DFT results

ruarsite (RuAsS) [P21/c] / r²SCAN / formation energy -0.6 eV atom⁻¹
LiTlMgTe2 [Pmm2] / r²SCAN / formation energy -0.9 eV atom⁻¹
SnAl2Te4 [C2/c] / r²SCAN / formation energy -0.4 eV atom⁻¹
Pt3SrGe2 [P6/mmm] / r²SCAN / formation energy -0.7 eV atom⁻¹
LaSr2NaTe4 [P4/nmm] / r²SCAN / formation energy -1.8 eV atom⁻¹
Al3BC [P63/mmc] / r²SCAN / formation energy 0.0 eV atom⁻¹
BN [P63mc] / r²SCAN / formation energy -1.1 eV atom⁻¹; vs measured: BN (phase not stated): formation enthalpy -60.1 kcal/mol (298 K, mean of calorimetric and equilibrium measurements)
Fe2LiKO4 [P21] / r²SCAN / formation energy -1.8 eV atom⁻¹
VCsCl3 [P63/mmc] / r²SCAN / formation energy -2.0 eV atom⁻¹
antiperovskite Nd3InN [Pm-3m] / PBE / formation energy -0.9 eV atom⁻¹
Na2LaGdTe4 [Cccm] / r2SCAN+rVV10 / formation energy -1.6 eV atom⁻¹
Ca5Al2S8 [P-4] / r²SCAN / formation energy -2.0 eV atom⁻¹